{"formula": "inward diffusion of F at the Sc-terminated ScSi(010) surface", "case": "axes c < a < b, the most weakly bound atom of an adsorbed layer of 10.3 F atoms/nm² (6 per cell), with the others left on the surface, from its most stable site up to 2.15 Å deep to that 2.15 to 4.3 Å deep", "xc": "rev-vdW-DF2 + harmonic transition-state theory", "remark": "not checked against measurements; metastable, as a structure with another adatom moved lies lower; a whole plane shifted sideways, so it may depend on the slab's size; a lower minimum on the outer side makes the barrier from there higher; the saddle leads to a state with a displaced host atom; the saddle leads to a state with another adatom moved", "log₁₀ rate constant (s⁻¹) at 200 °C": -0.1, "log₁₀ rate constant (s⁻¹) at 300 °C": 2.1, "log₁₀ rate constant (s⁻¹) at 400 °C": 3.7}